chlorine-terminated Si0.5Ge0.5 (100) in the 2×1 reconstruction with singly capped dimer atoms, one impact of a neutral 50 eV Ar atom, 0° incidence (along the normal), aimed 0.1 Å from the top Si atom, passing an Cl 1.9 Å above the top at 0.64 Å and an Si at the top at 0.10 Å, slab temperature 0 K
functional: r2SCAN molecular dynamics
remark: one trajectory, not a mean
r_min(projectile–Cl) over the trajectory: 1.44 angstrom
r_min(projectile–Ge) over the trajectory: 1.94 angstrom
r_min(projectile–Si) over the trajectory: 2.60 angstrom
peak recoil kinetic energy of any single Si atom in the slab: 7.59 eV
peak recoil kinetic energy of any single Ge atom in the slab: 11.37 eV
peak recoil kinetic energy of any single Cl atom in the slab: 30.94 eV